DFT results

Si [Fd3̄m], interstitial K at the Frank partial of interstitial type, Burgers vector 1/3⟨111⟩, line along ⟨110⟩, fault plane (111), core structure: 5/7 ring, with every atom fourfold, one defect per 15.4 Å of line by dielectric-dependent r2SCAN hybrid on r2SCAN geometries (remark: the same calculation in r2SCAN missed its lab check) -> binding energy to the dislocation (positive = attractive) for a mid-gap Fermi level, charge state 0 at the core and +1 in the bulk 2.98 eV